Calculated properties

AlP5N5As [P-6m2] by HSE06+D3(BJ) -> computed bandgap energy 0.00 eV
In2BiAs [P-4m2] by PBEsol (remark: without LO-TO splitting) -> maximum zone-center phonon frequency (no LO-TO splitting) 190 1/cm
La2Rh4FeP3 [P-4m2] by HSE06 -> computed bandgap energy 0.00 eV
α-CF4 [C2/c], at a pressure of 1 GPa by DD-r2SCANH -> computed bandgap energy 17.29 eV